{"compound": "Mg3Au4Ga", "space_group": "P4/mmm", "method": "r2SCAN", "reflectivity at 450 nm [%]": 84, "reflectivity at 550 nm [%]": 85, "reflectivity at 633 nm [%]": 83, "reflectivity at 650 nm [%]": 83}
{"compound": "La2MoC2", "space_group": "P42/mnm", "method": "r2SCAN", "closest Mo–C contact distance [Å]": 2.07, "closest La–C contact distance [Å]": 2.54}